Task: estimate the optB88-vdW//rev-vdW-DF2 result for the reaction cyclo[CH(O)CHCHCHCH]* → (Cp)* + O* on Rh(111) precovered with 9.9 O per nm² (1.01 nm² cell) (remark: the same calculation in rev-vdW-DF2 missed its lab check on clean surfaces' barriers; the layer rearranges into a higher form than its reference, and a lower one may exist; the search may have missed a lower arrangement of the layer).
Answer: activation barrier from the adsorbed reactant 1.22 eV, reverse activation barrier from the separately adsorbed products 1.39 eV and energy of the transition state less that on the clean surface, both relative to the gas 2.59 eV

Q: What does ωB97M-V/SMD//B3LYP-D4 give for Si-O bond breaking by F⁻(aq) in SiO₂ modeled as a Si(OH)F₂-OSiH₃ cluster (1 further explicit water, etchant at 1 mol/L, associative path) (remark: this method missed its lab check; with so few waters the separated reactants lie too high, so the etchant seems too reactive)?
A: The electronic energy of the reactant complex relative to the separated reactants is -58.4 kJ/mol, the electronic energy of the first transition state relative to the separated reactants (Si-F forms) is -58.8 kJ/mol, the electronic energy of the intermediate relative to the separated reactants (adduct) is -108.3 kJ/mol, the electronic energy of the second transition state relative to the separated reactants (Si-O breaks and H transfer) is -17.6 kJ/mol and the electronic energy of the product complex relative to the separated reactants is -102.9 kJ/mol.

Q: What does a collision-limit estimate on PBE0-D3(BJ) give for the gas-phase reaction BCl2(NHiPr) → BCl2 + NHiPr (remark: not checked against measurements)?
A: The log10 of an upper bound on the high-pressure rate constant in s⁻¹ (200 °C) is -39.0, the log10 of an upper bound on the high-pressure rate constant in s⁻¹ (300 °C) is -28.6 and the log10 of an upper bound on the high-pressure rate constant in s⁻¹ (400 °C) is -21.4.

Task: estimate the PBEsol ΔSCF on r²SCAN+rVV10 geometries result for a C atom (bonded to 3 H and C; one of 6 alike) of gaseous tris(acetylacetonato)indium (In(acac)3) (free molecule) (remark: its lab check passed, but lacked some of these elements).
Answer: core-level C 1s binding energy (from the vacuum level, calibrated to one measured line) 290.45 eV and core-level C 1s binding-energy shift (relative to C bonded to 4 H in gaseous CH4) -0.39 eV